an isolated pair of neutral Y and Pb atoms, lowest electronic state found, head-on collision, by centre-of-mass energy | scalar-relativistic CCSD(T) (remark: not checked against measurements) | distance of closest approach (at 300 eV) 0.992 Å | distance of closest approach (at 1000 eV) 0.738 Å | distance of closest approach (at 3000 eV) 0.535 Å
unsupported (101̄0) slab of corundum-type α-Ga₂O₃ (space group R3̄c) containing 7 cation layers, indexed with a = 5.0 Å, b = 5.0 Å, c = 13.4 Å, no adsorbates | one-shot HSE06 on r2SCAN+rVV10 orbitals and geometries (remark: not checked against measurements; the k-mesh can miss a band edge) | ionisation energy (mean of both faces) 8.06 eV | electron affinity (mean of both faces) 4.48 eV | calculated band gap (counting any surface states) 3.6 eV